Computed values

[r²SCAN on HSE06 geometries] monoclinic ZrO2 (space group P21/c), C on O's site next to Y on Zr's site, charge 0, spin 1/2, on the O site with 3 Zr at a mean 2.09 Å, about C1 symmetry, nucleus: Zr with 6 O at 2.09 to 2.31 Å and 1 C at 2.25 Å, 2.25 Å from the atom with the most spin (remark: the isotropic part is numerically unsure by about 3 MHz; the isotropic part lacks core polarization; in a test radical the isotropic part was over 25% off the all-electron value): isotropic ⁹¹Zr hyperfine coupling a = 13.6 MHz